Computed values

formula & symmetry & system & method & remark & result \\
\hline
InPbS3 & C2/m & - & r²SCAN+D3(BJ) & - & DOS near E_F (about ±0.2 eV) 0.079 states/eV per atom \\
NaMg5 & P6/mmm & lattice parameters set to SrMg5 values & LDA+U & - & DOS near E_F (about ±0.2 eV) 0.435 states/eV per atom \\
SrIr2B2 & Fddd & +3% biaxial strain parallel to (001) & DFT (r2SCAN) & - & DOS near E_F (about ±0.2 eV) 0.193 states/eV per atom; strain-induced change in total energy 21.15 meV atom⁻¹; average in-plane normal stress (+ tensile, − compressive) 7.126 GPa \\
Nb2WMo & Fm-3m & - & MS1 & - & DOS near E_F (about ±0.2 eV) 0.564 states/eV per atom; Fermi-surface average of v_F 8.403 10⁵ m/s \\
HfFe2 & Fd-3m & parallel magnetic moments & DFT-PBEsol & - & DOS near E_F (about ±0.2 eV) 0.811 states/eV per atom; spin polarisation near the Fermi level -4.07 %; maximum spin magnetic moment on a single atom 1.725 μ_B \\
Ta2NiAs & P21/m & - & vdW-DF3-opt1 & - & DOS near E_F (about ±0.2 eV) 0.524 states/eV per atom \\
FeRhNi6 & Fmmm & - & GAM & - & DOS near E_F (about ±0.2 eV) 1.217 states/eV per atom; spin polarisation near the Fermi level -74.87 %; maximum spin magnetic moment on a single atom 3.050 μ_B \\
Hf3B2N & P-3m1 & +2.4% [0001] uniaxial strain & r²SCAN+SOC & - & DOS near E_F (about ±0.2 eV) 0.321 states/eV per atom \\
Sb2AsBi & I-42d & - & WC & doubtful & DOS near E_F (about ±0.2 eV) 0.596 states/eV per atom \\
Ir3Ge & Pm-3m & on the lattice of Ni3Ge & rVV10 & - & DOS near E_F (about ±0.2 eV) 0.835 states/eV per atom; Fermi-surface average of v_F 3.281 10⁵ m/s; G_VRH 260.3 GPa; isotropic Young's modulus in the Voigt–Reuss–Hill (VRH) scheme 703.0 GPa; C11 983.1 GPa; C12 681.4 GPa \\
Ba4Sn & I4/m & - & DFT (r2SCAN) & - & DOS near E_F (about ±0.2 eV) 0.887 states/eV per atom; G_VRH 5.99 GPa; isotropic Young's modulus in the Voigt–Reuss–Hill (VRH) scheme 15.26 GPa; C11 12.93 GPa; C12 8.20 GPa; C13 8.50 GPa \\
MoCu3Se4 & P-43m & - & PBEsol+SOC & - & DOS near E_F (about ±0.2 eV) 0.854 states/eV per atom \\
NbNi7 & Fm-3m & - & DFT (LDA) & - & DOS near E_F (about ±0.2 eV) 1.311 states/eV per atom; maximum spin magnetic moment on a single atom 0.000 μ_B \\
HfTiSSe2Te & Pm & shear strain of +2.25% between the [001] and [010] directions & DFT (LDA) & doubtful: the cells may differ in a second way, such as a distortion that only some of them made, so their differences needn't come from the stated change & DOS near E_F (about ±0.2 eV) 0.187 states/eV per atom \\
CuRhNi2Al2 & Amm2 & - & HISS & - & DOS near E_F (about ±0.2 eV) 0.309 states/eV per atom \\
HfTiVTe6 & P3m1 & -0.8% biaxial strain in the (0001) plane & r²SCAN+D3(BJ) & - & DOS near E_F (about ±0.2 eV) 0.504 states/eV per atom; spin polarisation near the Fermi level 44.33 %; maximum spin magnetic moment on a single atom 1.688 μ_B; strain-induced change in total energy 0.929 meV atom⁻¹; average in-plane normal stress (+ tensile, − compressive) -0.666 GPa \\
TiMoReSe6 & Cm & - & vdW-DF3-opt1 & - & DOS near E_F (about ±0.2 eV) 0.259 states/eV per atom \\
Y6Ga2O & Fm-3m & - & LAK & - & DOS near E_F (about ±0.2 eV) 0.966 states/eV per atom \\
Cu2HgPbS2Te2 & Fmm2 & lattice parameters set to Cu2HgGeS2Te2 values & SG4 & - & DOS near E_F (about ±0.2 eV) 0.212 states/eV per atom \\
Al4N3As & Cm & - & DFT (r2SCAN) & - & DOS near E_F (about ±0.2 eV) 0.027 states/eV per atom \\
VMo4Sn & Cmmm & at a pressure of 1.5 GPa & DFT (r2SCAN) & - & DOS near E_F (about ±0.2 eV) 0.918 states/eV per atom \\
NbSn2S6 & C2/m & - & HSE06+D3(BJ) & - & DOS near E_F (about ±0.2 eV) 0.155 states/eV per atom \\
HfN & P-62m & -3% biaxial strain in the (0001) plane & DFT (LDA) & doubtful: the average over energy may be far from the value at the Fermi level itself, and can even change the other way & DOS near E_F (about ±0.2 eV) 0.516 states/eV per atom \\
MgRh6Ni & C2/m & - & LDA (VWN) & doubtful: the average over energy may be far from the value at the Fermi level itself, and can even change the other way & DOS near E_F (about ±0.2 eV) 1.267 states/eV per atom \\